Calculated properties

bcc vanadium, (111) facet, 3.4 Å thick film by DFT (PBEsol) => surface energy 2.9 J/m²; vs measured: V (bcc, Im-3m): mean surface energy = 2.5 J/m²
BaCaCdSb$_2$ (space group Cmc2$_1$), (100) facet, 7.1 Å thick film by r2SCAN meta-GGA => surface energy 0.7 J/m²
LaAg$_2$Zn$_2$ (space group I4/mmm), (100) facet, 8.5 Å thick film by r2SCAN+SOC => surface energy 1.0 J/m²
YNi2CuGa4 (space group R-3m), (11-20) surface, 4.1 Å film by DFT-LDA (remark: doubtful: it includes the strain energy of another functional's geometry) => surface energy 1.5 J/m²
In4GaP4As (space group Imm2), (100) surface, 6.2 Å film by TM (remark: doubtful: it includes the strain energy of another functional's geometry) => surface energy 0.7 J/m²
Ti2NbPd (space group P4/mmm), (110) surface, 9.0 Å film by r2SCAN meta-GGA => surface energy 2.1 J/m²
Pt3Si (space group C2/m), (010) surface, 7.8 Å film by HSE06 hybrid DFT (remark: doubtful: it includes the strain energy of another functional's geometry) => surface energy 1.8 J/m²
C40 TaSi2 (space group P6422), (11-20) surface, 3.2 Å film by r2SCAN meta-GGA => surface energy 2.1 J/m²